{"formula": "Hf(NEt2)4 adsorbed on TiN(111), with a full layer of O in the places of the next N", "case": "intact molecule, surface coverage 0.68 nm^-2", "xc": "vdW-DF2", "remark": "an idealized termination; a bond of the surface opens", "shortest adsorbate–surface N–Ti distance [Å]": 2.10}
{"formula": "dissociative electron ionisation of an isolated BeCl₂ molecule into BeCl⁺, atomic chlorine and 2 outgoing electrons", "xc": "B2GP-PLYP-D3(BJ)//ωB97X-D3(BJ)", "remark": "not checked against measurements", "thermochemical threshold at 0 K [eV]": 14.15}
{"formula": "lone Cu adatom on two epitaxial Ta monolayers strained to the in-plane lattice of the underlying W(110)", "xc": "transition-state theory on PBEsol with r2SCAN+rVV10's prefactor", "remark": "not checked against measurements; the added element's arrangement is assumed", "adatom hop rate per path along the easy diffusion direction at 25 °C [s⁻¹]": 5e+06, "adatom hop rate per path along the easy diffusion direction at 100 °C [s⁻¹]": 6.1e+07, "adatom hop rate per path along the easy diffusion direction at 250 °C [s⁻¹]": 1.1e+09, "adatom hop rate per path along the easy diffusion direction at 400 °C [s⁻¹]": 5.1e+09}
{"formula": "bare β-Ga2O3(010)", "case": "reaction Ga* + CH3OH(g) → Ga(OCH3)* + H* (on O) at a top Ga atom (originally bonded to 3 O), 1.37 nm² cell", "xc": "RPBE//r2SCAN+rVV10", "remark": "not checked against measurements; the surface is metastable, as it has a lower form", "ligand-uptake reaction energy [eV]": -1.85}